Simulation summary

We ran r2SCAN+rVV10 on ZrCl (R-3m, rhombohedral) and found that its zz component of the Zr electric-field-gradient tensor in its principal axis system is -0.82 ×10²¹ V/m², its η of the EFG at Zr is 0.00, its magnitude of e²qQ/h at the Zr site is 3.50 MHz, its highest ν_NQR(Zr) is 1.05 MHz, its zz component of the Cl electric-field-gradient tensor in its principal axis system is 0.65 ×10²¹ V/m² and its η of the EFG at Cl is 0.00. When Ti2FeRh9 (P4/mmm) is calculated with r2SCAN meta-GGA, the zz component of the Ti electric-field-gradient tensor in its principal axis system is -0.26 ×10²¹ V/m², the η of the EFG at Ti is 0.00, the magnitude of e²qQ/h at the Ti site is 1.58 MHz, the highest ν_NQR(Ti) is 0.338 MHz, the zz component of the Fe electric-field-gradient tensor in its principal axis system is 0.15 ×10²¹ V/m² and the η of the EFG at Fe is 0.00. When CsAlP2Se2S5 (C2) is calculated with r2SCAN+rVV10, the zz component of the Cs electric-field-gradient tensor in its principal axis system is 7.76 ×10²¹ V/m², the η of the EFG at Cs is 0.32, the magnitude of e²qQ/h at the Cs site is 0.643 MHz, the highest ν_NQR(Cs) is 0.136 MHz, the zz component of the Al electric-field-gradient tensor in its principal axis system is -0.91 ×10²¹ V/m² and the η of the EFG at Al is 0.31. When YTeO4F (C2/m, monoclinic) is calculated with r2SCAN meta-GGA, the zz component of the Y electric-field-gradient tensor in its principal axis system is -5.48 ×10²¹ V/m², the η of the EFG at Y is 0.75, the zz component of the Te electric-field-gradient tensor in its principal axis system is 7.33 ×10²¹ V/m², the η of the EFG at Te is 0.95, the zz component of the F electric-field-gradient tensor in its principal axis system is 3.22 ×10²¹ V/m² and the η of the EFG at F is 0.26.